Compound; Space group; System; Theory; Remark; C_Q(⁹¹Zr) [MHz]
monoclinic ZrO2; P21/c; Os on Zr's site, charge -3, spin 1/2, about C1 symmetry, nucleus: Zr with 7 O at 2.10 to 2.25 Å, 2.9 Å from the atom with the most spin; DD-PBE0 on HSE06 geometries; "not checked against measurements; this charge is never the stable one"; -27.6